TiO2 in the rutile structure with Ti partially replaced by Mg and Sb (2 and 4, respectively, in 12 formula units), lowest arrangement found, stress-free, space group Pmmn, the ideal rutile cell's axes a ≤ b by PBEsol (remark: the same calculation in PBEsol on the r2SCAN+rVV10 structure missed its lab check) → optical permittivity along a 5.27, optical permittivity along b 5.27, optical permittivity along c 5.75
amorphous In-Ga-Zn oxide (In:Ga:Zn = 2:1:2), O atom (of a hydroxyl; neighbours Zn at 1.97 Å (which has 4 O), In at 2.10 Å (5 O); H at 0.974 Å; 0.97 Å from the defect) at an O vacancy holding two H (charge +2; as one H on metal and a hydroxyl; the missing O was bonded to 3 In and 1 Zn; nearest metals Zn at 1.9 Å, In at 2.1 Å, In at 2.2 Å, Ga at 3.7 Å and In at 3.8 Å) by HSE06 ΔSCF on r²SCAN geometries (remark: a learned potential made the glass; without the cell's charged background, about 0.2 eV higher per unit of positive charge) → core-level O 1s binding-energy shift (relative to its element's mean in the defect-free film) 1.93 eV
an O vacancy near the interface of nitrided SiO2 on the polar faces of 4H-SiC, 0.4 Å into the amorphous SiO2 from interface 1, the Si face, (0001), of 4H-SiC against nitrided SiO2, total charge 0, reaction: Si-Si + NH3 → Si-NH2 + H-Si by HISS (remark: one path at one site in one model; an end point may not be fully relaxed; may include a change elsewhere in the stack; the path dips below its start; not checked against measurements) → reaction energy (final less initial state) -0.83 eV
4H-SiC, Gd atom occupying a C lattice site, polytype 4H, site C(k), defect charge +2, unpaired electrons: 1, Gd off-site after relaxation, defect density 1e20 cm^-3, scattering by free carriers excluded by PBEsol (partly with r²SCAN force constants) + T-matrix and Boltzmann transport (remark: the same calculation in r2SCAN missed its lab check on dopants that give free carriers; the defect's scattering is probably a little low; leaves out scattering by the defect's spin or reorientation; from a small supercell, whose images affect the defect strongly; rough, as its distortion may be an artifact of one k-point) → mean phonon-defect scattering rate (2 THz) 31 ns⁻¹, mean phonon-defect scattering rate (3 THz) 93 ns⁻¹, mean phonon-defect scattering rate (4 THz) 230 ns⁻¹, mean phonon-defect scattering rate (6 THz) 130 ns⁻¹, mean phonon-defect scattering rate (8 THz) 240 ns⁻¹, mean phonon-defect scattering rate (12 THz) 240 ns⁻¹
rs-AlN doped with 4.17 cation% Si and 4.17 anion% C, zero pressure, one Al46Si2C2N46 SQS by HSE06 on r²SCAN+rVV10 geometries (remark: this method missed its lab check) → theoretical band gap (counting any defect levels) 5.05 eV
α-cristobalite SiO2(101) with 4.9 single silanols per nm², band of the antisymmetric Si-O stretch of O bonded to two Si (one mode per cell) at the reacting site after the step O-H* + SiMe3(OEt) → O-SiMe2(OEt)* + CH4, 1.6 nm² cell by PBEsol (remark: the product may have lower forms) → mean length of the stretching bonds 1.617 Å
amorphous Ga-Zn oxide (Ga:Zn = 1:1), Ga atom (bonded to 4 O; 3.52 Å from the defect) at interstitial H (charge -1; as a hydroxyl; nearest metals Ga at 2.4 Å, Ga at 2.6 Å, Zn at 2.7 Å, Ga at 2.8 Å and Ga at 2.8 Å) by r²SCAN (remark: such values missed their lab check; a learned potential made the glass; metals trap two of the electrons) → quadrupole coupling C_Q of ⁷¹Ga 11.9 MHz, field-gradient asymmetry η 0.53
GeTe (R3m, rhombohedral), polar rhombohedral structure, in uniaxial strain normal to (0001), lateral lattice held by RPBE → true tensile stress (at 10.3% tensile strain) 0.87 GPa, true tensile stress (at 12% tensile strain) 0.87 GPa, true tensile stress (at 15% tensile strain) 0.81 GPa
NiAl(110) + 17.3 F/nm² (adsorbed on the bare surface), A = 0.92 nm² per surface cell by r²SCAN+rVV10 (remark: a rebuilt layer, which a real surface needn't reach; this method missed its lab check on level shifts) → change in work function from the unmodified surface 0.80 eV
hydroxylated hexagonal La2O3(0001), with 10.0 OH per nm², reaction O-H* + O-AlEt2* → (O)2AlEt* + C2H6 (later ligand exchange; following O-H* + AlEt3 → O-AlEt2* + C2H6; the grafted Al is bonded to one O and one OH of the surface), 1.20 nm² cell by transition-state theory on ωB97M-V//r²SCAN+rVV10 (remark: r2SCAN+rVV10 missed its lab check on barriers; may be largely strain; other bonds change too) → log10 of the rate constant of crossing the barrier in s⁻¹ (100 °C) -3.2, log10 of the rate constant of crossing the barrier in s⁻¹ (200 °C) 0.2, log10 of the rate constant of crossing the barrier in s⁻¹ (300 °C) 2.5, log10 of the rate constant of crossing the barrier in s⁻¹ (400 °C) 4.0
dissociation of adsorbed CH3CH2I into adsorbed CH3CHI and H on F-precovered Ir(111) (11.6 F atoms per nm²), lateral cell area: 1.03 nm² by harmonic transition-state theory on optB88-vdW//rev-vdW-DF2 (remark: the same calculation in rev-vdW-DF2 missed its lab check on clean surfaces' barriers; any barrier to entering the layer is left out) → log10 of the reaction probability per collision from the gas (300 °C, if the layer doesn't block it) 0.0
non-crystalline In–Ga–Zn oxide with [In]:[Ga]:[Zn] = 1:3:6, O atom (neighbours Ga at 1.83 Å (which has 4 O), Zn at 2.03 Å (4 O), In at 2.10 Å (6 O)), melt-quench model no. 7, without defects, 1 eV smearing, energy calibration from the experimental ZnO peak position by LAK with a full core hole on r²SCAN geometries (remark: not checked against measurements; a learned potential made the glass) → peak cross-section of the O K-edge absorption (1st of 3 peaks) 1.19 Mb, peak cross-section of the O K-edge absorption (2nd of 3 peaks) 0.97 Mb, peak cross-section of the O K-edge absorption (3rd of 3 peaks) 0.37 Mb
amorphous In-Ga-O with In:Ga = 1:2, O atom (neighbours Ga at 1.84 Å (which has 4 O), Ga at 1.87 Å (5 O), Ga at 1.89 Å (6 O)), sample 6, generated by quenching, no defect introduced by LAK ΔSCF on r²SCAN geometries (remark: not checked against measurements; a learned potential made the glass) → core-level O 1s binding-energy shift (relative to its element's mean in the defect-free film) -0.51 eV
zero-bias MIM junction of FE HfO2(001) (Pca2_1) with Mo(110) on both sides, 8 cation planes thick, bcc Mo strained to fit the film, abrupt single-domain model, polarization counted from cubic fluorite, with 1 O removed for each outermost cation at its top interface, polarized away from the top interface by r²SCAN+rVV10 (remark: not checked against measurements) → out-of-plane zero-field polarization of the structure in the film's middle (counted from cubic fluorite) 60.3 μC/cm², electric displacement field in the film's middle 62.2 μC/cm², out-of-plane strain in the film's middle (relative to the bulk at the same in-plane lattice) -0.2 %, mean out-of-plane polar cation-anion offset in the bulk 0.29 Å
gaseous Ir(CH3CH(CH3)O)(CO)2 by ωB97X-D3(BJ) → dipole moment 1.84 D
Al3Ni2 (P-3m1, trigonal), Ca diffusing by the vacancy mechanism, substitutional on the Ni site, paired with V_Ni by RPBE on r²SCAN geometries (remark: not checked against measurements; an upper bound; activation energies built on it missed their lab check) → migration barrier (within the (001) plane) 3.14 eV, upper bound on the migration barrier (in all three dimensions) 3.42 eV, top of the highest hop in which the guest moves (above the lowest guest-vacancy pair) 2.78 eV
HfO2 (Pca21), Ti on Hf's site next to Zr on Hf's site, charge +1, spin 1/2, about C1 symmetry, nucleus: Hf with 7 O at 2.09 to 2.23 Å, 2.14 Å from the atom with the most spin by DD-PBE0 on HSE06 geometries (remark: hardly checked against measurements for such a metal; a lower, rearranged state exists; the electron may be partly the host's own; the isotropic part lacks core polarization) → isotropic ¹⁷⁷Hf hyperfine coupling a -16.8 MHz, axial ¹⁷⁷Hf hyperfine coupling b (A∥ = a + 2b) -0.53 MHz
t-phase Hf0.75Zr0.25O2 (space group P42/nmc) with 3.12 cation% Ti, zero pressure, one Hf23Zr8TiO64 SQS by LDA (remark: not checked against measurements) → mean optical permittivity 5.37
bare Ag(100) following oxygen adsorption, 0.8 × 10¹⁴ cm⁻² O added, reaction 1/2 O2(g) → O(surface), A = 1.33 nm² per surface cell by r²SCAN+rVV10 (remark: this method missed its lab check) → mean reaction energy (from zero up to this coverage) -1.01 eV
amorphous In-Zn oxide (In:Zn = 5:1), O atom (bonded to 3 In and 1 Zn; 2.59 Å from the defect) at an O vacancy holding one H (charge +1; as H on metal; the missing O was bonded to 2 In and 1 Zn; nearest metals Zn at 1.9 Å, In at 2.2 Å, In at 2.6 Å, Zn at 2.7 Å and In at 3.3 Å) by LAK on r²SCAN geometries (remark: such values missed their lab check; a learned potential made the glass; includes a lasting rearrangement of the glass; the sign means little, as η is near 1) → quadrupole coupling C_Q of ¹⁷O 0.58 MHz
the fourth intermediate in the aqueous cleavage of the Si-N bond of SiCl(OH)2-NHSiH3 (a cluster model of nitride with leftover Cl) by HF with H3PO4, 3 further explicit waters, etchant at 1 mol/L, its parts already together, associative path; at this point: adduct by ωB97M-V/SMD//B3LYP-D4 → Si-N Wiberg bond order (bond to the leaving group) 0.44, intrinsic atomic orbital charge on the central Si 1.79 e, intrinsic atomic orbital charge on the leaving N -0.94 e, Si-F Wiberg bond order (new bond) 0.59
MoSi2 (I4/mmm, tetragonal), Nb interstitial by r²SCAN (remark: not checked against measurements; may not be converged with the cell's size; it pushes an atom of Mo off its site) → solution energy (against bulk Nb) 7.17 eV
amorphous In-Ga-Zn oxide (In:Ga:Zn = 1:1:2), O atom (bonded to 1 Ga and 3 Zn; 3.42 Å from the defect) at interstitial H (charge +1; as a hydroxyl; nearest metals Zn at 2.4 Å, Zn at 2.6 Å, Ga at 2.6 Å, In at 2.8 Å and Ga at 2.8 Å) by LAK on r²SCAN geometries (remark: such values missed their lab check; a learned potential made the glass) → quadrupole coupling C_Q of ¹⁷O 3.48 MHz
gas-phase reaction Hf(CH3O)(MeCp)2(CH3) + Si(O)(OSiH3)2 → Hf(OSi(OCH3)(OSiH3)2)(MeCp)2(CH3), second reactant: a molecular model of a silanone, which is an Si=O; surface modeled: silica by ωB97X-D3(BJ) → Hf-O distance (reacting bond in the first reactant) 1.95 Å, Hf-O Mayer bond order (reacting bond in the first reactant) 1.03, Hirshfeld charge on the Hf in the first reactant 0.56 e
ZnSe (F-43m) with a substitutional nitrogen concentration of 1.4×10²¹ cm⁻³ (6.25% of the selenium sublattice), without spin-orbit coupling, periodic arrangement of neutral dopant atoms, undoped bulk r2SCAN cell dimensions by HSE06 on r²SCAN geometries (remark: this method missed its lab check) → rise of the absorption edge 0.156 eV, optical effective mass of the holes 0.732 m_e, unscreened plasma energy 1.61 eV
aqueous cleavage of the Si-H bond of Si(OSiH3)(SiH3)2-H (a cluster model of silicon's native oxide) by F⁻ with NH4⁺, with 3 extra water molecules treated explicitly, 1 mol L⁻¹ preassembled etchant, via an associative pathway by ωB97M-V/SMD//B3LYP-D4 (remark: this method missed its lab check) → gas-phase electronic part of the Gibbs energy barrier at 25 °C 20.0 kJ/mol, continuum solvation part of the Gibbs energy barrier at 25 °C 10.1 kJ/mol, zero-point part of the Gibbs energy barrier at 25 °C -7.5 kJ/mol, thermal enthalpy part of the Gibbs energy barrier at 25 °C 1.5 kJ/mol, entropic (-TΔS) part of the Gibbs energy barrier at 25 °C 50.9 kJ/mol
reaction Pt(CH3)2(CO)2* → Pt(CH2)(CH3)(CO)2* + H* on Si-terminated PtSi(011) (axes b < a < c) precovered with 2.5 H per nm², lateral cell area: 1.58 nm² by rev-vdW-DF2 → C-H distance in the transition state (breaking bond) 1.57 Å, magnitude of the transition state's imaginary frequency (rigid slab) 1248 cm-1, net Bader charge on the adsorbate in the transition state -1.21 e, zero-point correction to the forward barrier -0.16 eV
non-crystalline In–Ga–Zn oxide with [In]:[Ga]:[Zn] = 2:3:1, O atom (neighbours Zn at 1.96 Å (which has 4 O), In at 2.06 Å (5 O), In at 2.10 Å (5 O); 2.63 Å from the defect) at an O vacancy (charge 0; the missing O was bonded to 2 Ga and 1 Zn; nearest metals Ga at 1.5 Å, Zn at 1.8 Å, In at 2.5 Å, Ga at 3.0 Å and Zn at 3.2 Å) by LAK on r²SCAN geometries (remark: such values missed their lab check; a learned potential made the glass) → quadrupole coupling C_Q of ¹⁷O 4.20 MHz, field-gradient asymmetry η 0.74
In on Si's site near the interface of amorphous SiO2 on amorphous InGaZnO4, 2.1 Å into the amorphous SiO2 from interface 2, at a site bonded to 4 O by r²SCAN (remark: one site in one model; includes a wider rearrangement of the stack; involves a charge at which the stack's own anions bond to each other; not converged with the cell's size; the same calculation in HSE06 missed its lab check) → transition level above valence band of amorphous InGaZnO4 (+1/-1) 0.23 eV
SnSSe (Se-Sn-S from the top) on SnS2 in the AbC AbC stacking, atomic planes listed from the bottom, A/B/C for anions, layers strained to share one in-plane unit cell by r²SCAN+rVV10 (remark: not checked against measurements) → valence band maximum relative to the vacuum above (at Γ) -6.233 eV, share of the valence band maximum on layer 1 from the bottom 0.00 %, share of the valence band maximum on layer 2 from the bottom 100 %, conduction band minimum relative to the vacuum above (at M) -5.016 eV, share of the conduction band minimum on layer 1 from the bottom 27 %, share of the conduction band minimum on layer 2 from the bottom 73 %
CoSi2 (Fm-3m, cubic), Ni randomly substituted for Co, 25.1 defects per 100 lattice sites, i.e. 75% of the Co sublattice by LDA on PBEsol geometries → density of states at the Fermi level 0.25 states/(eV atom)
amorphous Ga2O3, O atom (bonded to 3 Ga at 1.83 to 2.00 Å) (the higher in coupling of 2 such), defect-free, quenched sample 7 by LAK on r²SCAN geometries (remark: such values missed their lab check; a learned potential made the glass) → quadrupole coupling C_Q of ¹⁷O 4.64 MHz